According to DFT (r2SCAN), Ge$_4$Si$_4$TaTi$_2$Zr (space group C222) has a mean distance from Zr to its 10 nearest neighbours of 2.804 Å.

According to DFT (PBE), HfZrTiMoSi8 (space group P2) has a mean distance from Zr to its 10 nearest neighbours of 2.778 Å and a mean distance from Hf to its 10 nearest neighbours of 2.774 Å.